Hf2 N3 Ti1 [C2/c] | LDA | density of states N(E) averaged over approximately EF ± 0.4 eV: 0.379 states/eV per atom
Li6CoCl8 [Fm-3m] | GGA-PBEsol (remark: doubtful: the average over energy may be far from the value at the Fermi level itself, and can even change the other way) | density of states N(E) averaged over approximately EF ± 0.4 eV: 0.261 states/eV per atom | degree of spin polarisation around EF: -95.32 %
Al2 Pt1 [I4/mcm], at the lattice parameters of Al₂Cu | GGA-PBEsol | density of states N(E) averaged over approximately EF ± 0.4 eV: 0.317 states/eV per atom
N3 Ti2 Zr1 [C2/m], (010) plane strained biaxially by -2.4% | r²SCAN | density of states N(E) averaged over approximately EF ± 0.4 eV: 0.366 states/eV per atom | E(ε) − E(0): 22.11 meV/atom | half-trace of the in-plane stress tensor (compression negative): -14.34 GPa
Mo1 Re1 S8 W2 [P3m1], (11-20) plane strained biaxially by -0.8% | GFN1-xTB (tight binding) (remark: doubtful: it relaxed to a cell whose proportions differ from the given one's by over 8%) | density of states N(E) averaged over approximately EF ± 0.4 eV: 0.216 states/eV per atom | E(ε) − E(0): 0.791 meV/atom | half-trace of the in-plane stress tensor (compression negative): -0.932 GPa
HfZr2Ta3N6 [Pmm2], -1% biaxial strain in the (010) plane | GGA-PBEsol | density of states N(E) averaged over approximately EF ± 0.4 eV: 0.358 states/eV per atom
In3 Na5 O4 [I4/mmm] | GGA-PBEsol | density of states N(E) averaged over approximately EF ± 0.4 eV: 0.347 states/eV per atom
WCr3O8 [Pm] | GGA-PBE | density of states N(E) averaged over approximately EF ± 0.4 eV: 0.327 states/eV per atom | degree of spin polarisation around EF: 76.68 % | maximum site-projected spin moment: 2.131 Bohr magnetons
Hf1 O4 V1 [Pc] | revTPSS | density of states N(E) averaged over approximately EF ± 0.4 eV: 0.236 states/eV per atom | degree of spin polarisation around EF: 99.13 % | maximum site-projected spin moment: 0.973 Bohr magnetons
C3 Nb1 Ta1 V1 [P-3m1], P-3m1-type order, 0% pairs of dissimilar atoms | GGA-PBEsol | density of states N(E) averaged over approximately EF ± 0.4 eV: 0.429 states/eV per atom | relative energy E_rel (reference: P3m1 ordering): 7.521 meV/atom
Ge5 Sn1 [P2/m], (001) plane strained biaxially by +2.4% | LDA | density of states N(E) averaged over approximately EF ± 0.4 eV: 0.081 states/eV per atom
C3 Ge3 Pb2 Si4 [P3m1] | rev-vdW-DF2 | density of states N(E) averaged over approximately EF ± 0.4 eV: 0.217 states/eV per atom